{"formula": "gaseous AsMe2(NiPr2)", "case": "name: (diisopropylamino)dimethylarsine", "xc": "r2SCAN-D4//ωB97X-D3(BJ)", "remark": "not checked against measurements; the ion is at best metastable", "adiabatic ionisation energy [eV]": 6.82}
{"formula": "gaseous Co(acac)(C4H6)", "case": "name: (acetylacetonato)(butadiene)cobalt", "xc": "B2GP-PLYP-D3(BJ)//ωB97X-D3(BJ)", "remark": "not checked against measurements; a ground state's spin is unsure", "adiabatic ionisation energy [eV]": 6.27, "adiabatic electron affinity [eV]": 0.63, "vertical detachment energy of the anion [eV]": 1.59}
{"formula": "gaseous YCl2(NMe3)", "case": "name: dichloro(trimethylamine)yttrium", "xc": "ωB97M-V//ωB97X-D3(BJ)", "remark": "not checked against measurements", "adiabatic ionisation energy [eV]": 5.29}
{"formula": "gaseous MnCp(PF3)", "case": "name: (cyclopentadienyl)(trifluorophosphine)manganese", "xc": "ωB97M-V//ωB97X-D3(BJ)", "remark": "not checked against measurements", "adiabatic ionisation energy [eV]": 6.00}